First-principles data

At the DFT-HSE06 level, KNaLiVTe4 (I-4) shows an average volume per atom of 35 Å^3/atom.
According to Stillinger-Weber (force field), Zn2SeTe (R3m) (+2% biaxial strain in the (0001) plane) has an average volume per atom of 26 Å^3/atom.
At the PET-OMAD-S+D3(BJ) (machine-learned potential) level, rhombohedral MgIn4As4Se (R3m) shows an average volume per atom of 27 Å^3/atom.
According to rev-vdW-DF2, monoclinic Rb4Pd2AsP3 (Pm) has an average volume per atom of 29 Å^3/atom.
At the SG4 level, InGa4P5 (R3m) (+1% uniaxial strain along [0001]) shows an average volume per atom of 21 Å^3/atom.
At the MACE-MPA-0 (machine-learned potential) level, rhombohedral CsBrF2 (R-3m) (biaxially strained by +1.5% in the (0001) plane) shows an average volume per atom of 26 Å^3/atom.
According to DFT-PBEsol, orthorhombic SnGe5Pb2 (Cmm2) has an average volume per atom of 29 Å^3/atom.
At the r²SCAN-L level, trigonal SrMgCu2Ag2 (P-3m1) shows an average volume per atom of 21 Å^3/atom.